Computed values

- TiSi3C4 (space group P3m1): DFT-LDA (remark: without LO-TO splitting) highest zone-center phonon frequency 864 cm⁻¹
- Sn5C3 (space group P-43m, No. 215): DFT-LDA (remark: without LO-TO splitting) highest zone-center phonon frequency 498 cm⁻¹
- TaWNi3Cu (space group R3m, No. 160): MACE-MPA-0 (machine-learned potential) (remark: without LO-TO splitting) highest zone-center phonon frequency 387 cm⁻¹
- defect chalcopyrite ZnGa2S4 (space group I-4, No. 82): GGA-PBEsol (remark: without LO-TO splitting) highest zone-center phonon frequency 362 cm⁻¹